Te-substituted BP (F-43m, P-site dopant fraction 3.12%, dopant concentration 1.3×10²¹ cm⁻³), periodic array of neutral dopants, at the undoped r2SCAN lattice, no spin-orbit coupling
functional: LAK on r²SCAN geometries
remark: the same calculation in HSE06 missed its lab check
Fermi level above the valence band edge: 1.997 eV
optical effective mass of the electrons: 0.419 m_e
unscreened plasma energy: 2.10 eV